Simulation summary

* InGaZnO₄ (amorphous), O atom (bonded to 1 In, 1 Ga and 2 Zn; 3.43 Å from the defect) at interstitial H (charge +1; as a hydroxyl; nearest metals Zn at 2.4 Å, Zn at 2.5 Å, Zn at 2.6 Å, In at 2.7 Å and Zn at 2.9 Å): r²SCAN (remark: such values missed their lab check; a learned potential made the glass; includes a lasting rearrangement of the glass) ¹⁷O quadrupole coupling C_Q (eQV_zz/h) 3.66 MHz, electric-field-gradient (EFG) asymmetry η 0.82